First-principles data

According to r2SCAN, Rh on the Hf site (RhHf) in HZO (HfZrO₄) (Pc, #7) (an ordered alloy, in its lowest form at each charge) (remark: not checked against measurements) has a V_rel (q = 0) of -0.3 Å3.
At the r2SCAN + T-matrix and Boltzmann transport level, B on the Ga site (BGa) in indium gallium zinc oxide (ZnInGaO₄) (R3m, #160) (ordered model, charge +2, B relaxed off the site, no free-carrier scattering, 1e20 defects/cm³) (remark: this method missed its lab check on dopants that give free carriers; the defect's scattering is probably a little low; the real, disordered material conducts heat much less well) shows a κ_lat perpendicular to c at 300 K of 17.2 W/m·K and a c-axis lattice thermal conductivity κ_L at 300 K of 14.8 W/m·K.
At the transition-state theory on ωB97M-V//r2SCAN+rVV10 level, the reaction O-H* + SiMe2(nOct)(NMe2) → O-SiMe2(nOct)* + HNMe2 (SiMe2(nOct)(NMe2) = (dimethylamino)dimethyl(octyl)silane) on amorphous Al₂O₃ with 7.2 OH per 100 Å² of surface (2.22 nm² cell, gas at 10 Pa) (remark: not checked against measurements; one patch of a glass that a learned potential made; the slab has a lower form) shows an activation energy from the local Arrhenius slope for gaseous product desorption at 250 °C of 0.41 eV and a log10(k_des/s⁻¹) of the gaseous product at 250 °C of 12.2.
According to r2SCAN, zirconium tin carbide MAX phase (r2SCAN structure) has a (ρ₀λ)_a, constant mean free path of 12.4 ×10⁻¹⁶ Ω m², a ρλ along the c axis at constant λ of 23.6 ×10⁻¹⁶ Ω m² and a ratio λ/⟨σ⟩ of mean free path to direction-averaged conductivity (constant λ) of 14.8 ×10⁻¹⁶ Ω m².
According to r2SCAN ΔSCF, a Ga atom (neighbours O at 1.81, 1.83 and 1.92 Å; H at 1.58 Å; nearest metal Zn at 2.78 Å; 1.58 Å from the defect) at an O vacancy holding two H (charge +2; as one H on metal and a hydroxyl; the missing O was bonded to 1 In, 2 Ga and 1 Zn; nearest metals Ga at 1.7 Å, Ga at 2.2 Å, In at 2.4 Å, Zn at 2.5 Å and Zn at 3.6 Å) in amorphous In-Ga-Zn oxide (In:Ga:Zn = 1:2:1) (remark: not checked against measurements; a learned potential made the glass; without the cell's charged background, about 0.2 eV higher per unit of positive charge) has an E_B(Ga 2p) − ⟨E_B(Ga 2p, defect-free film)⟩ of -0.20 eV.
According to r2SCAN-D4//ωB97X-D3(BJ), the gas-phase ion-pair formation e⁻ + SiMe2(OMe) → SiMe(OMe)⁺ + CH3⁻ + e⁻ (remark: not checked against measurements) has a 0 K thermochemical limit for the reaction of 10.08 eV.
At the scalar-relativistic r2SCAN level, the Zr–Hg pair (neutral atoms, isolated) (lowest electronic state found, the interaction energy over the bare nuclei's repulsion) (remark: not checked against measurements) shows a φ(r = 0.35 Å) of 0.0817, a φ(r = 0.4 Å) of 0.0643, a φ(r = 0.45 Å) of 0.0506, a φ(r = 0.5 Å) of 0.0400, a φ(r = 0.6 Å) of 0.0262 and a φ(r = 0.7 Å) of 0.0179.
According to B2GP-PLYP-D3(BJ)//ωB97X-D3(BJ), the gas-phase dissociative electron attachment e⁻ + TiCl4(NMe3) → TiCl3(NMe3) + Cl⁻ (remark: not checked against measurements) has a 0 K thermochemical limit for the reaction of -0.32 eV.
According to r2SCAN, a Zn atom (neighbours O at 1.91, 1.97 and 1.99 Å; H at 1.79 Å; nearest metal In at 2.94 Å; 1.79 Å from the defect) at an O vacancy holding two H (charge +1; as two H on metals; the missing O was bonded to 3 In and 1 Zn; nearest metals In at 2.0 Å, Zn at 2.1 Å, In at 2.3 Å, In at 2.5 Å and Zn at 3.6 Å) in amorphous In-Ga-Zn-O (In:Ga:Zn = 2:1:2) (remark: a learned potential made the glass; the structure isn't a minimum in HSE06; this form is never the stable one in HSE06) has a s-like net spin within the atom's PAW radius of 0.000 electrons, a p-projected spin density integrated over the atomic PAW sphere of 0.005 electrons and a d-orbital spin population in the atom's PAW sphere of 0.007 electrons.
According to rev-vdW-DF2, the band of the Si-N stretch of NH2 bonded to Si (mixed with the motion of the slab's own bonds; one mode per cell) at the reacting site before the step N-H* + SiH2I2 → N-SiH2I* + HI on (0001)-oriented β-Si₃N₄ with 6.0 NH₂ and 6.0 NH surface species per nm² (1.5 nm² cell) (remark: not checked against measurements) has an IR intensity per cell with the field normal to the surface of 17 km/mol.
At the CCSD(T)//PBE0-D3(BJ) level, the gas-phase reaction Ir(EtCp)(cod) → IrH(cod) + cyclo[C(CHCH3)CHCHCHCH] (cod: 1,5-cyclooctadiene) (remark: the same calculation in ωB97M-V missed its lab check on main-group barriers; the saddle lies below the separated products) shows an activation enthalpy at 298 K (one step) of 325.8 kJ/mol.
At the r2SCAN+rVV10 level, the etch step F2(g) → F (on its neighbour Si and a further Si) + F (on its neighbour Si), with the surface's Si-Si parted (the first reaction of F2 near the Ge-Si dimer bond of (*Si)2(*SiF)GeF) on Si0.5Ge0.5(100)-(2×1), with one F on each dimer atom (at a site where one Ge atom starts bonded to F at 1.74, Si at 2.40, Si at 2.41, Si at 2.46 Å, 1.22 nm² cell) (remark: one random arrangement of the alloy; the saddle may be that of another motion) shows a ΔZPE of activation from the adsorbed state of -0.02 eV and a ZPVE correction to the saddle-point energy relative to isolated reactants of 0.01 eV.
At the HSE06 level, a Ga dangling bond (two As and one O neighbours) near the interface of Al₂O₃ on Ga-terminated GaAs(001) (0.5 Å into the GaAs from interface 2, the lower cation-terminated (001) face of GaAs against Al2O3, total charge +1, reaction: Ga-H + H on an anion → bare Ga + H2) (remark: one path at one site in one model; not checked against measurements) shows an E_TS − E_IS of 0.89 eV, an energy of the transition state relative to the final state of 0.29 eV and an E_FS − E_IS of 0.60 eV.
At the DD-RSH-CAM level, the N interstitial (Nᵢ) in 2H-tungsten diselenide (remark: a lower state may be missing; this method missed its lab check) shows a maximum stable charge state of 1 e and a minimum stable charge q_min of -1 e.
At the rev-vdW-DF2//r2SCAN+rVV10 level, the reaction HI(g) → I(surface) + 1/2 H2(g) on initially bare Al(110), after adsorbing 6.7 I per nm² (0.90 nm² cell) (remark: r2SCAN+rVV10 missed its lab check) shows a mean reaction energy between zero coverage and this coverage of -1.47 eV.
According to ωB97M-V//ωB97X-D3(BJ), gas-phase elimination of the NH₂⁻ anion from InF₂(NH₂)⁻ to leave InF₂ (remark: not checked against measurements) has a reaction energy for dissociation at 0 K of 3.88 eV.
According to scalar-relativistic MP2, an isolated pair of neutral Mg and Pb atoms (lowest electronic state found, head-on collision, by centre-of-mass energy) (remark: not checked against measurements; lacks spin-orbit coupling, which matters here) has a r_min(E = 1 eV) of 2.150 angstrom, a r_min(E = 3 eV) of 1.955 angstrom, a r_min(E = 10 eV) of 1.657 angstrom, a r_min(E = 30 eV) of 1.359 angstrom and a r_min(E = 100 eV) of 1.061 angstrom.
According to r2SCAN on r2SCAN+rVV10 geometries, a Ta atom (in Cl3Ta; bonded to 3 Cl, and to Si and 2 Ni of the surface) of reacted TaCl5 (split into Cl3Ta (on Ni and Si) and 2 × Cl (on Si)) on bare NiSi(010), in the setting Pnma, whose b is the shortest axis (coverage 0.89 per nm²) (remark: the thin slab distorts; the surface is metastable, as it has a lower form; other products may be lower) has a ground-state partial charge on Ta from Bader analysis of 1.72 e, a Bader charge of Ta with the core hole (hole charge included) of 1.17 e and a change in adsorbate Bader electron population from the ground state to the core-hole state (overestimates electron transfer) of 1.35.
According to r2SCAN, CrB-type ZrPd (axes a < c < b) (remark: the lattice has imaginary phonons at 295 K in one or more functionals) has an a of 3.370 angstrom, a lattice constant b of 10.408 angstrom and a c of 4.339 angstrom.
At the harmonic transition-state theory on optB88-vdW//rev-vdW-DF2 level, the reaction CHCHCHCHCCHC* → CCHCHCHCCHC* + H* on Ir(111) (remark: the same calculation in rev-vdW-DF2 missed its lab check on barriers) shows a decadic logarithm of the forward rate coefficient in s⁻¹ at 200 °C of 7.7, a decadic logarithm of the forward rate coefficient in s⁻¹ at 300 °C of 8.6, a decadic logarithm of the forward rate coefficient in s⁻¹ at 400 °C of 9.3 and a log₁₀(k_−1/s⁻¹), reverse step, per site with θ = 1 for each reacting adsorbate, T = 300 °C of 6.8.
According to ωB97M-V/SMD//B3LYP-D4 with 12 explicit outer waters, the ionization equilibrium [PtCl₃(H₂O)]⁻ ⇌ H⁺ + [PtCl₃(OH)]²⁻ in water (remark: this method missed its lab check; the method's mean absolute error on like measurements is 1.6 log units) has an acid dissociation exponent at 25 °C of 9.6 and a ΔG° of reaction at 25 °C of 54.5 kJ/mol.
According to r2SCAN+rVV10 on r2SCAN geometries, one excess Ru atom in amorphous carbon hydrogenated to 36 at.% H (charge +1, Fermi level at mid-gap, mean over cells' lowest sites) (remark: not checked against measurements; the glass is a bond-switching model) has a formation energy with μ_Ru = E(bulk Ru) of 3.18 eV and a solution energy referenced to the isolated Ru atom of -3.49 eV.
According to scalar-relativistic CCSD(T), an isolated pair of neutral O and Cu atoms (lowest electronic state found, relative to the separate atoms) (remark: not checked against measurements; less sure, as one determinant describes the pair poorly) has an interatomic potential energy U(r) at r = 1.5 Å of -1.505 eV.
According to PBEsol ΔSCF on r2SCAN+rVV10 geometries, an O atom (bonded to 2 H, and to Si of the surface; donating an H bond to O) of intact adsorbed H2O on dried non-crystalline SiO₂ with strained, surface-exposed Si and free OH at an areal density of 1.4 nm⁻² (coverage 0.69 per nm²) (remark: its lab check passed, but had no case like this; one small patch, and a learned potential made the glass; the surface is metastable, as it has a lower form; at best metastable, as a reacted form is lower) has a BE(O 1s) relative to E_vac of the surface prior to adsorption (single-line experimental calibration) of 541.53 eV and an O 1s binding energy shift relative to the substrate peak of 3.36 eV.
According to PBEsol, the 8-formula-unit SrTiO₃ perovskite supercell with 1 C substituted for Ti (stress-free, space group P1, pseudocubic axes a ≤ b ≤ c) (remark: the same calculation in PBEsol on the r2SCAN+rVV10 structure missed its lab check) has an ion-clamped dielectric constant in the a direction of 5.44, an ion-clamped dielectric constant along b of 5.37 and a c-axis electronic dielectric constant of 5.39.
According to rev-vdW-DF2, Co(NO) adsorbed on Co/Si-terminated CoSi2(110) (remark: this method missed its lab check) has a formation energy referenced to solid Co and gas-phase NH₃, H₂O and H₂ of 1.37 eV.
At the RPBE on r2SCAN geometries level, the recoil ejection of Cl from the surface of pristine Ru(0001) after an uptake of 1.3 Cl atoms nm⁻² (kick along the outward normal to the Cl atom, which has 3 Cl-Ru bonds to the surface and is outermost, 0.76 nm² cell at 0 K) (remark: the same calculation in r2SCAN missed its lab check on differences between elements' cohesive energies) shows a rigid dissociation energy for loss of neutral Cl (no atoms relaxed) of 3.39 eV.
At the HSE06-D3(BJ)//r2SCAN+rVV10 level, the reaction O-GaMe2* + H2O → O-GaMe(OH)* + CH4 (co-reactant's ligand exchange; following O-H* + GaMe3 → O-GaMe2* + CH4; the grafted Ga is bonded to one O and one OH of the surface) on hydroxylated bixbyite In₂O₃(111) with 3.4×10¹⁴ cm⁻² bridging OH groups (1.78 nm² cell) (remark: not checked against measurements) shows a reactant adsorption energy (negative if bound) of -1.03 eV, a reaction energy from separated reactants to separated products of -0.03 eV, a reaction energy at the most stable site found, from separated reactants to separated products of -1.03 eV, an E(adsorbed products) − E(separated reactants), before desorption of -0.27 eV and an energy required to desorb the gaseous product of 0.24 eV.
At the optB88-vdW on rev-vdW-DF2 geometries level, an ordered monolayer of the thiol C10H5F17S (R-SH → RS* + ½ H2, R = 1H,1H,2H,2H-perfluorodecyl) on bare (100)-oriented copper surface (3.16 molecules per nm², 1 per cell) (remark: not checked against measurements; without the metal adatoms that real thiolates bind) shows a SAM formation energy per molecule vs the unfunctionalized surface and gas-phase precursor (negative if exothermic) of -2.54 eV.
At the DD-RSH-CAM level, Sn on the Ti site (SnTi) in tausonite (STO) (remark: this charge state isn't settled) shows a nearest-neighbor Sn-O distance (charge state +2) of 1.93 angstrom, an off-center distance of the Sn dopant, charge state +2 of 0.21 angstrom, a nearest-neighbor Sn-O distance (charge state 0) of 2.02 angstrom and an off-center distance of the Sn dopant, charge state 0 of 0.00 angstrom.
At the ωB97M-V/SMD//B3LYP-D4 level, the second intermediate in the aqueous cleavage of the Si-O bond of SiF3-OGe(OH)3 (a cluster model of SiGe's oxide) by F⁻ (3 further explicit waters, etchant at 1 mol/L, associative path; at this point: adduct) shows a Wiberg bond order between the central Si and the leaving O of 0.56, a charge of the central Si in Knizia's intrinsic atomic orbital scheme of 1.98 e and an IAO charge on the leaving O of -0.97 e.
At the r2SCAN level, C36 NbZn₂ (r2SCAN structure) shows a (ρ₀λ)_a, constant mean free path of 31.8 ×10⁻¹⁶ Ω m², a ρλ along the c axis at constant λ of 30.0 ×10⁻¹⁶ Ω m² and a ratio λ/⟨σ⟩ of mean free path to direction-averaged conductivity (constant λ) of 31.2 ×10⁻¹⁶ Ω m².